Calculated properties

| formula | space group | theory | remark | energy of mixing from TlHF2 and InHF2 in the R-3m structure [meV/atom] |
|---|---|---|---|---|
| Tl<sub>2</sub>InH<sub>3</sub>F<sub>6</sub> | C2/m | PET-MAD-S 1.6 (machine-learned potential) | doubtful: the cell and its end members may not have kept one structure | 0.159 |